C<sub>15</sub>H<sub>18</sub>N<sub>4</sub> (space group P-1) by r²SCAN+rVV10 shifted to the HSE06 gap => refractive index at 589 nm nearly normal to the ac plane 1.57, refractive index for 589 nm light polarised at an angle of 37° to the a-axis 1.86, index of refraction at 589 nm for light polarized 37° from the c-axis 3.61
Li2CdP4O12 (space group Pnma) by r²SCAN => electron effective mass along b 0.55 mₑ, c-axis electron effective mass 0.62 mₑ, electron effective mass along a 0.63 mₑ
CaAu5Al2 (space group Immm) by r²SCAN => V<sub>zz</sub>(Ca) 1.80 ×10²¹ V/m², quadrupole asymmetry parameter for calcium 0.69, magnitude of the Ca quadrupole coupling constant 1.78 MHz, position of the highest-frequency peak in the calcium NQR spectrum 0.362 MHz, V<sub>zz</sub>(Al) 2.81 ×10²¹ V/m², quadrupole asymmetry parameter for aluminum 0.54
cesium neptunium oxide (CsNp<sub>3</sub>O<sub>9</sub>) (space group P-1), Mössbauer hyperfine parameters of 237Np by r²SCAN => site-averaged isomer shift δ<sub>IS</sub> (rel. to NpAl<sub>2</sub>) -51 mm/s
Cs<sub>2</sub>ReBr<sub>5</sub>Cl (space group I4mm) by r²SCAN+rVV10 => electron eff. mass (ab plane) 3.0 mₑ, c-axis electron effective mass 1.5 mₑ
thallium silver chromium chloride (Tl<sub>2</sub>AgCrCl<sub>6</sub>) (space group C2/m) by r²SCAN+U+rVV10 => Cr–Cl nearest-neighbor distance 2.36 angstrom, Ag–Cl nearest-neighbor distance 2.62 angstrom, Tl–Cl nearest-neighbor distance 3.21 angstrom
platinum boride (Pt<sub>5</sub>B<sub>2</sub>) (space group C2/c) by r²SCAN => L* 77, CIELAB a* 0.00, b* value 8, C* (CIELAB color) 8
Ruddlesden-Popper SrGd<sub>2</sub>Al<sub>2</sub>O<sub>7</sub> by r²SCAN => VB1–VB2 splitting in the spin channel of the VBM 0.00 eV
ZrNb2Te6 (space group C2/m) by r²SCAN+rVV10 => average Bader volume of Zr 15.0 Å³, average Bader volume of Nb 15.8 Å³, average Bader volume of Te 34.3 Å³
YAgTe2 (space group P3m1) by r²SCAN+rVV10 => Ag–Te nearest-neighbor distance 2.74 angstrom, Y–Te nearest-neighbor distance 3.04 angstrom
SrNF (space group C2/m) by r²SCAN => C11 112 GPa, C12 48.6 GPa, C13 49.7 GPa, C22 114 GPa, C23 44.7 GPa, C33 118 GPa
Nb<sub>6</sub>VSn intermetallic (space group Pm-3) by r²SCAN => calculated energy gap 0.00 eV